- Co3Ti2S2 (R-3m), on the lattice of Co3Sn2S2: LDA electronic density of states near the Fermi level (within about 0.2 eV) 0.916 states/eV per atom, spin polarization near the Fermi level 18.04 %, largest local magnetic moment (spin contribution) 0.337 μB
- Hf₃VMoC₅ (Cm): PBEsol mean atomic volume 11 Å³ per atom
- USbBi (P4/nmm), +3.6% biaxial strain in the (001) plane, other dimensions held: LDA electronic density of states near the Fermi level (within about 0.4 eV) 2.485 states/eV per atom, largest local magnetic moment (spin contribution) 2.067 μB
- MoNi₇ (P6̄m2): EAM (force field) bulk modulus B_0 151 GPa
- CsAcS2 (P63/mmc): HSE06 bulk modulus B_0 35 GPa
- Rb2KNF6 (Fm-3m): LDA average electron effective mass 1.68 m_0
- Cu2HgSiO4 (Pmn21), -0.75% uniaxial strain along [010]: r2SCAN lattice constant a 6.508 Å, cell length b 5.135 Å, c-axis length 5.727 Å, crystallographic density D_x 7.283 g/cm³, mean nearest-neighbour (NN) spacing 1.805 Å, shortest Cu nearest-neighbour distance 1.966 Å
- Ni₅Mn₂Sb (I4/mmm): r2SCAN electronic density of states near the Fermi level (within about 0.2 eV) 0.523 states/eV per atom, arithmetic mean of the Voigt and Reuss shear moduli 82.71 GPa, modulus of elasticity (Hill average) 213.2 GPa, largest local magnetic moment (spin contribution) 3.695 μB, VRH Poisson's ratio 0.289, longitudinal wave velocity of the polycrystalline aggregate 5.591 km s⁻¹
- ordered BaSe₀.₈Te₀.₂ (I4/m): r2SCAN crystallographic density D_x 4.919 g/cm³, mean nearest-neighbour (NN) spacing 3.298 Å, lattice constant a 10.64 Å, c-axis length 6.745 Å, mean Ba-site bond distance (CN = 6) 3.367 Å
- HfMo₃N₂ (P4mm): HSE06 (remark: without LO-TO splitting) maximum zone-center phonon frequency (no LO-TO splitting) 629 cm^-1
- Fe4TiSi3 (P4/mmm): HSE06 calculated band gap 1.1 eV
- D022 niobium trialuminide (I4/mmm), -1% biaxial strain in the (110) plane: r2SCAN electronic density of states near the Fermi level (within about 0.2 eV) 0.144 states/eV per atom, strain-induced change in total energy 3.549 meV per atom, direction-averaged in-plane stress σ_ip (positive for tension) -3.690 GPa